crystal; symmetry; case; theory; energy per atom referenced to the Pmmn-ordered phase with 0% unlike pairs [meV/atom]
InIrPdCa2; Pmmn; 100% unlike-species pairs, Pmmn ordering; PET-OMat-S (machine-learned potential); 14.72